First-principles data

sinoite (Si$_{2}$ON$_{2}$), B in an interstitial position
functional: DD-RSH-CAM
remark: a lower state may be missing; the carriers may be the host's own; a charge may not be stable; the host's gap may be too wide; this method missed its lab check
(2−/3−) charge transition level above the VBM: 7.07 eV
(2−/3−) charge transition level below the CBM: 1.04 eV

2H-AlN, substitutional Zr on the Al site paired with H in an interstitial position, most stable geometry for each charge state
functional: r²SCAN
remark: not checked against measurements
(0/−) charge transition level above the VBM: 4.57 eV
dε(0/-1)/dP, referenced to the VBM: 11 meV/GPa
rate of change with pressure of E$_{C}$ − E$_{T}$ for the (0/-1) level: 31 meV/GPa

m-HfO$_{2}$, C in an interstitial position, spin state with total moment 0 μB for defect charge +2 and 1 μB for defect charge +1
functional: r²SCAN
remark: this method missed its lab check
(2+/+) charge transition level above the VBM: 2.70 eV
(2+/+) charge transition level below the CBM: 1.88 eV

cubic AlAs, substitutional P on the Al site
functional: G0W0@r2SCAN + r2SCAN relaxation energies
remark: not converged with the cell's size; not checked against measurements
(2+/+) charge transition level above the VBM: 0.93 eV
(+/0) charge transition level above the VBM: 1.38 eV
(0/−) charge transition level above the VBM: 2.17 eV

ordered Ge$_{0.25}$Si$_{0.75}$ (P-4m2, tetragonal), substitutional Ni on the Ge site, chemically ordered alloy
functional: G0W0@r2SCAN + r2SCAN relaxation energies
remark: less sure for a partly filled d or f shell; not converged with the cell's size; not checked against measurements
(0/−) charge transition level above the VBM: 0.74 eV

MgAl$_{2}$O$_{4}$ spinel, substitutional Ba on the Mg site
functional: DD-RSH-CAM
remark: a charge may not be stable; the carriers may be the host's own; the host's gap may be too wide
(3+/2+) charge transition level above the VBM: 1.16 eV
(3+/2+) charge transition level below the CBM: 8.08 eV

cubic diamond (C), substitutional Os, spin state with total moment 1 μB for defect charge +1 and 0 μB for defect charge 0
functional: HSE06
(+/0) charge transition level above the VBM: 0.42 eV
(+/0) charge transition level below the CBM: 4.87 eV

Ir on Pd's site in free-standing monolayer PdSe2 (pentagonal)
functional: HSE06
remark: such values missed their lab check
(+/0) charge transition level above the VBM: -0.25 eV
(+/0) charge transition level below the CBM: 2.46 eV
ε(+1/0) vs. vacuum: -6.23 eV
(0/−) charge transition level above the VBM: 1.43 eV
(0/−) charge transition level below the CBM: 0.78 eV
ε(0/-1) vs. vacuum: -4.54 eV

Se on Ga's site in free-standing monolayer GaSe
functional: rev-vdW-DF2
remark: such values missed their lab check
(−/2−) charge transition level above the VBM: 2.43 eV
(−/2−) charge transition level below the CBM: -0.57 eV
ε(-1/-2) vs. vacuum: -3.58 eV

β-Ga2O3 (C2/m), interstitial C, net spin 1 μB at charge +3 and 0 μB at charge +2, in a metastable form at charge +2
functional: HSE06
remark: one charge is never the lowest (negative U)
(3+/2+) charge transition level above the VBM: 2.23 eV
(3+/2+) charge transition level below the CBM: 1.98 eV

zinc blende Ge$_{0.5}$Si$_{0.5}$ (F-43m, cubic), substitutional Ta on the Ge site
functional: G0W0@r2SCAN + r2SCAN relaxation energies
remark: spin-orbit coupling matters here, and is left out; less sure for a partly filled d or f shell; a charge may not be stable; not converged with the cell's size; not checked against measurements
(+/0) charge transition level above the VBM: 0.15 eV

alpha-quartz SiO$_{2}$ (P3$_{2}$21, trigonal), substitutional C on the O site, most stable geometry for each charge state
functional: r²SCAN
remark: not checked against measurements
(−/2−) charge transition level above the VBM: 4.80 eV
dε(-1/-2)/dP, referenced to the VBM: -28 meV/GPa
rate of change with pressure of E$_{C}$ − E$_{T}$ for the (-1/-2) level: 121 meV/GPa

4H-SiC (P63mc), interstitial O, in its lowest form at each charge
functional: r²SCAN
remark: not checked against measurements
(+/0) charge transition level above the VBM: 0.12 eV
dε(+1/0)/dP, referenced to the VBM: -1 meV/GPa
rate of change with pressure of E$_{C}$ − E$_{T}$ for the (+1/0) level: 3 meV/GPa

diamond cubic Si (Fd-3m), S on Si's site next to interstitial Ni, net spin 0 μB at charge +2 and 1 μB at charge +1
functional: r²SCAN
remark: this method missed its lab check
(2+/+) charge transition level above the VBM: 0.17 eV
(2+/+) charge transition level below the CBM: 0.60 eV

ferroelectric LiNbO$_{3}$, substitutional Zn on the Nb site
functional: G0W0@r2SCAN + r2SCAN relaxation energies
remark: the host's gap is unsure; the carriers probably lie mostly on the host's atoms; not converged with the cell's size; not checked against measurements
(2+/+) charge transition level above the VBM: 1.20 eV

interstitial Ge atom in OSG (SiCOH) with two methyl groups per three Si atoms, average of the lowest-energy sites of the cells
functional: DD-PBE0 on r2SCAN geometries
remark: not checked against measurements; the glass is a bond-switching model
(2+/+) charge transition level above the VBM: 3.96 eV
(+/0) charge transition level above the VBM: 4.05 eV

beta-Si$_{3}$N$_{4}$, N vacancy, N site, CN = 3 (Si), d$_{avg}$ = 1.73 Å, M = 1 μB (q = +2), 0 μB (q = +1)
functional: DD-r2SCAN
remark: one charge is never the lowest (negative U)
(2+/+) charge transition level above the VBM: 0.74 eV
(2+/+) charge transition level below the CBM: 6.21 eV

rhenium occupying one molybdenum site in a single layer of 2H-MoS$_{2}$ in vacuum with both in-plane lattice constants reduced by 2%
functional: dielectric-dependent range-separated hybrid r2SCAN
remark: such values missed their lab check
(+/0) charge transition level above the VBM: 1.93 eV
(+/0) charge transition level below the CBM: 1.08 eV
ε(+1/0) vs. vacuum: -4.64 eV
(0/−) charge transition level above the VBM: 2.72 eV
(0/−) charge transition level below the CBM: 0.29 eV
ε(0/-1) vs. vacuum: -3.85 eV

single added Cu atom in borophosphosilicate glass of composition B:P:Si = 3:2:14, average of the lowest-energy sites of the cells
functional: DD-PBE0 on r2SCAN geometries
remark: not checked against measurements; the glass is a bond-switching model
(2+/+) charge transition level above the VBM: 3.29 eV
(+/−) charge transition level above the VBM: 6.77 eV

monoclinic ZrO$_{2}$ (P2$_{1}$/c, monoclinic), substitutional Re on the Zr site, spin state with total moment 2 μB for defect charge +1 and 3 μB for defect charge 0
functional: HISS
remark: this method missed its lab check
(+/0) charge transition level above the VBM: 3.32 eV
(+/0) charge transition level below the CBM: 2.81 eV

zinc blende GaP (F-43m, cubic), C in an interstitial position
functional: HSE06
remark: a lower state may be missing; a charge may not be stable; this method missed its lab check
(−/2−) charge transition level above the VBM: 2.03 eV
(−/2−) charge transition level below the CBM: 0.23 eV

wurtzite GaN (P6$_{3}$mc, hexagonal), substitutional Si on the Ga site paired with a N vacancy, total magnetization (μB): 1 for q = +3, 0 for q = +2, metastable minimum for q = +3
functional: HSE06
remark: one charge is never the lowest (negative U); the pair isn't bound at some charges
(3+/2+) charge transition level above the VBM: 0.09 eV
(3+/2+) charge transition level below the CBM: 3.13 eV

diamond-cubic Ge (Fd-3m, cubic), substitutional Br
functional: r2SCAN with HSE06 band edges
remark: an unsure finite-size correction; not converged with the cell's size; spin-orbit coupling matters here, and is left out; this method missed its lab check
(0/−) charge transition level above the VBM: 0.69 eV
(0/−) charge transition level below the CBM: 0.07 eV

alpha-Al$_{2}$O$_{3}$, substitutional Zr on the Al site, most stable geometry for each charge state
functional: HSE06
remark: not checked against measurements
(0/−) charge transition level above the VBM: 7.38 eV
dε(0/-1)/dP, referenced to the VBM: 16 meV/GPa
rate of change with pressure of E$_{C}$ − E$_{T}$ for the (0/-1) level: 35 meV/GPa

ZnInGaO$_{4}$ (R3m, rhombohedral), substitutional Ba on the In site
functional: DD-RSH-CAM
remark: a lower state may be missing; the carriers may be the host's own; a charge may not be stable; the host's gap may be too wide; this method missed its lab check
(+/0) charge transition level above the VBM: 0.75 eV
(+/0) charge transition level below the CBM: 3.71 eV

an adatom of Ni on free-standing monolayer 1T-ZrS2
functional: rev-vdW-DF2
remark: its spin or shape changed in this method; such values missed their lab check
(2+/+) charge transition level above the VBM: -0.25 eV
(2+/+) charge transition level below the CBM: 1.39 eV
ε(+2/+1) vs. vacuum: -6.85 eV

an extra Cu atom in amorphous GeSe, mean over cells' lowest sites
functional: DD-PBE0 on r2SCAN geometries
remark: not checked against measurements; a learned potential made the glass
(+/−) charge transition level above the VBM: 0.66 eV

α-TeO$_{2}$ (P4$_{1}$2$_{1}$2, tetragonal), substitutional Mo on the Te site
functional: r2SCAN with HSE06 band edges
remark: less sure for a partly filled d or f shell; the host's gap may be too narrow
(2+/0) charge transition level above the VBM: 2.15 eV
(2+/0) charge transition level below the CBM: 2.01 eV
(0/−) charge transition level above the VBM: 2.78 eV
(0/−) charge transition level below the CBM: 1.39 eV
(−/2−) charge transition level above the VBM: 3.41 eV
(−/2−) charge transition level below the CBM: 0.76 eV

wurtzite CdSe (P63mc), interstitial Ru
functional: HSE06
remark: a lower state may be missing; spin-orbit coupling matters here, and is left out; less sure for a partly filled d or f shell; this method missed its lab check
(2+/+) charge transition level above the VBM: 0.70 eV
(2+/+) charge transition level below the CBM: 0.88 eV

O interstitial in 1:4:1 (In:Ga:Zn) amorphous In-Ga-Zn oxide, at a site where it rests at charge 0 as a peroxide ion, with O bonded to Zn at 1.96 Å, Ga at 2.08 Å, and O bonded to Ga at 1.88 Å, Zn at 2.08 Å
functional: HSE06
remark: a learned potential made the glass; not checked against measurements, and a related check on crystals missed; one site in one model
(0/2−) charge transition level above the VBM: 2.20 eV

rhombohedral YOF (R-3m, rhombohedral), Ti in an interstitial position
functional: r2SCAN with HSE06 band edges
remark: a lower state may be missing; less sure for a partly filled d or f shell; the host's gap may be too narrow
(2+/+) charge transition level above the VBM: 4.90 eV
(2+/+) charge transition level below the CBM: 1.74 eV
(+/0) charge transition level above the VBM: 5.16 eV
(+/0) charge transition level below the CBM: 1.48 eV

Pb on Sn's site in free-standing monolayer 1T-SnS2
functional: HSE06
remark: the defect holds the carrier little better than the perfect sheet does; one charge is never the lowest in HSE06 (negative U); such values missed their lab check
(+/0) charge transition level above the VBM: -0.13 eV
(+/0) charge transition level below the CBM: 2.65 eV
ε(+1/0) vs. vacuum: -7.57 eV